Calculated properties

Calculations on Sc7Ni2Te2 (Imm2) with r2SCAN (remark: the magnetic order is undecided) yield a maximum on-site magnetic moment of 0.09 Bohr magnetons, a magnetization of 0.03 T, a Fermi-level spin polarization magnitude of 9 % and an energy advantage of parallel spin alignment over the best alternative arrangement of 1 meV per magnetic atom.

With r2SCAN+U, we obtain for In2V2O7 (C2/m) (remark: the magnetic order is undecided) a maximum on-site magnetic moment of 0.87 Bohr magnetons, a magnetization of 0.16 T and an energy advantage of parallel spin alignment over the best alternative arrangement of 0.0 meV per magnetic atom.

Calculations on MnRh4In3 (P4/mmm) with r2SCAN yield a maximum on-site magnetic moment of 4.12 Bohr magnetons, a magnetization of 0.43 T, a Fermi-level spin polarization magnitude of 1 % and an energy advantage of parallel spin alignment over the best alternative arrangement of 14 meV per magnetic atom.

With r2SCAN, we obtain for V6NiGa (Pm-3) a maximum on-site magnetic moment of 0.32 Bohr magnetons, a magnetization of 0.32 T, a Fermi-level spin polarization magnitude of 40 % and an energy advantage of parallel spin alignment over the best alternative arrangement of 6 meV per magnetic atom.